DFT results

At the DFT-r2SCAN level, Al2 Ir1 (space group Fm-3m) shows a mean density of states in a window of roughly ±0.2 eV centred on EF of 0.398 states/eV per atom, a mean magnitude of the group velocity on the Fermi surface of 8.973 10⁵ m/s, a Drude plasma energy ħω_p averaged over directions of 7.450 eV and a ρ0λ averaged over transport directions of 8.872 10⁻¹⁶ Ω m².
According to DFT-PBEsol, Cu1 Ir1 Sn4 (space group P4/mmm) has a mean density of states in a window of roughly ±0.2 eV centred on EF of 0.361 states/eV per atom, a Drude plasma energy ħω_p averaged over directions of 5.162 eV, an intraband plasma energy for polarisation parallel to the basal plane of 4.882 eV, a ρ0λ averaged over transport directions of 15.76 10⁻¹⁶ Ω m², an in-plane ρ0 × λ (⊥ c) of 17.70 10⁻¹⁶ Ω m² and a ρλ along the c-axis of 12.93 10⁻¹⁶ Ω m².
According to DFT-PBEsol, Mn1 Ni1 Ta1 Ti1 (space group F-43m) (+1% biaxial strain in the (001) plane) has a mean density of states in a window of roughly ±0.2 eV centred on EF of 1.088 states/eV per atom, a mean magnitude of the group velocity on the Fermi surface of 2.847 10⁵ m/s, an energy relative to the unstrained structure of 1.822 meV/atom and an average in-plane stress (tensile positive) of 2.273 GPa.
At the DFT (LDA) level, Au1 Zn5 (space group P-62m) (at 10 GPa) shows a mean density of states in a window of roughly ±0.2 eV centred on EF of 0.150 states/eV per atom.